When Ba<sub>8</sub>In<sub>8</sub>O<sub>19</sub> (Cm, No. 8) is calculated with r2SCAN, the density is 6.34 g/cm³, the energy above competing phases is 15 meV/atom and the cohesive energy is 4.84 eV/atom.

We ran r2SCAN+rVV10 on Y<sub>4</sub>N<sub>3</sub>S (R-3m, No. 166) and found that its density is 5.56 g/cm³, its energy above competing phases is 1 meV/atom, its cohesive energy is 6.46 eV/atom and its states at Fermi level is 0.17 per eV per atom.

When RbTlCdTe<sub>3</sub> (Cc, No. 9) is calculated with r2SCAN+rVV10, the density is 5.58 g/cm³, the energy above competing phases is 26 meV/atom and the cohesive energy is 2.61 eV/atom.

We ran r2SCAN on PbP (Fm-3m, No. 225) and found that its density is 8.24 g/cm³, its energy above competing phases is 172 meV/atom, its cohesive energy is 2.98 eV/atom and its states at Fermi level is 0.35 per eV per atom.